With TASK, we obtain for interstitial hydrogen near the interface between SiO2 and Si(001) (0.5 Å into Si from interface 1, 1 O bond(s) at q = +1, 1 Si bond(s) at q = -1) (remark: one site in one model; shallow levels aren't counted; its depth differs with its charge) a ground-state charge state in the p-type limit (EF at the Si VBM) of 1 e and a stable charge q with the Fermi energy at the bottom of the Si conduction band of -1 e.
Calculations on a Si vacancy with added H near the interface of HfSiO4 on Si(001) (3.1 Å into the Si from interface 1, the upper (001) face of Si against HfSiO4) with HISS (remark: one site in one model; shallow levels aren't counted; includes a wider rearrangement of the stack; its depth differs with its charge) yield a ground-state charge state in the p-type limit (EF at the Si VBM) of 1 e and a stable charge q with the Fermi energy at the bottom of the Si conduction band of -1 e.
With r2SCAN, we obtain for near-interface N_Si in the HfO2/Si(001) system (depth 8.2 Å in the Si, lower (001) face against HfO2, interface 2) (remark: one site in one model; shallow levels aren't counted) a ground-state charge state in the p-type limit (EF at the Si VBM) of 1 e and a stable charge q with the Fermi energy at the bottom of the Si conduction band of -1 e.
With HISS, we obtain for phosphorus substituting for silicon with added hydrogen close to the interface between Si2N2O and Si(001) (distance from interface 1 into the Si: 3.5 Å) (remark: one site in one model; shallow levels aren't counted) a ground-state charge state in the p-type limit (EF at the Si VBM) of 2 e and a stable charge q with the Fermi energy at the bottom of the Si conduction band of 1 e.
With HISS, we obtain for interstitial oxygen near the interface between Al2O3 and Si(001) (1.9 Å into the Si from interface 2, lower (001) face of Si against Al2O3, bonded to 2 Si at charge 0 and to 2 Si at charge -2) (remark: one site in one model; shallow levels aren't counted; its rebonding leaves an atom further out short of a bond; its depth differs with its charge) a ground-state charge state in the p-type limit (EF at the Si VBM) of 0.00 e and a stable charge q with the Fermi energy at the bottom of the Si conduction band of -1 e.